ordered Ge₀.₂₅Si₀.₇₅ (space group P3m1), (0001) plane strained biaxially by +3%; PBEsol (remark: doubtful: the gap is so narrow that the bands may be inverted); hole mass (harmonic mean over directions) 0.164 m_e
RbHgSe (space group Cmcm); MACE-MPA-0 (machine-learned potential); lowest optical phonon at the zone centre (negative if imaginary) -90.92 cm⁻¹
Pd₃Bi₂AlCl₂ (space group I4̄m2), at 2 gigapascals; rev-vdW-DF2; density of states within about 0.2 eV of the Fermi level 0.309 states/eV per atom
γ-TiAl; PBEsol; volume 15.8 Å³/atom
NbHf₃O₈ (space group P2/m); PBEsol; volume 12.3 Å³/atom
Sb (space group Pm3̄m); PBE (remark: doubtful); density of states within about 0.2 eV of the Fermi level 0.498 states/eV per atom; mean Fermi velocity 15.84 10⁵ m/s
WMoGeSi3 (space group Amm2), -0.75% uniaxial strain along [010]; r2SCAN (remark: doubtful); density of states within about 0.2 eV of the Fermi level 0.084 states/eV per atom
6H-ZnS; r2SCAN; calculated band gap 2.59 eV [measured: band gap = 3.84 eV (6H)]